crystal  symmetry  theory  result
Cu3InO6  Cmmm  r2SCAN  elastic stiffness constant C44 42.3 GPa; elastic stiffness constant C55 64.2 GPa; elastic stiffness constant C66 100 GPa
tetragonal Zn3PdSr2Ge4  P-4m2, no. 115  r2SCAN  palladium 4d occupation number per atom 9.4; centroid of the occupied Pd 4d PDOS (EF = 0) -3.17 eV; zinc 3d occupation number per atom 9.9; centroid of the occupied Zn 3d PDOS (EF = 0) -7.62 eV; germanium 4s occupation number per atom 1.7; centroid of the occupied Ge 4s PDOS (EF = 0) -8.46 eV
hexagonal Ta3B2As  P63/mmc, no. 194  r2SCAN  imaginary dielectric function ε2 (interband only) at 0.5 eV 56; imaginary dielectric function ε2 (interband only) at 0.75 eV 49; imaginary dielectric function ε2 (interband only) at 1 eV 39; imaginary dielectric function ε2 (interband only) at 1.25 eV 31; imaginary dielectric function ε2 (interband only) at 1.5 eV 23; imaginary dielectric function ε2 (interband only) at 2 eV 21
rhombohedral V2Ca3O8  R-3m, no. 166  r2SCAN  average volume per atom 12.8 Å³ per atom